[r2SCAN ΔSCF on r2SCAN+rVV10 geometries] Rh(111) (clean surface), surface Rh atom (bonded to 9 Rh, and to Si of the adsorbate; 0.1 Å above the adsorbate-free surface's top heavy atom) beside the adsorbed product of the step SiMe3(NMe2) → SiMe3* + NMe2*, coverage 1.01 per nm² (remark: its lab check passed, but had no case like this; the product may have lower forms): E_B(Rh 3d5/2) (E_F = 0, calibrated to one experimental line) = 307.02 eV, Rh 3d5/2 chemical shift referenced to the substrate's own Rh 3d5/2 line = -0.20 eV, initial-state part of BE(Rh 3d5/2) − BE(substrate Rh 3d5/2) = -0.48 eV, Rh 3d5/2 XPS shift due to final-state effects, measured from the substrate's own peak = 0.28 eV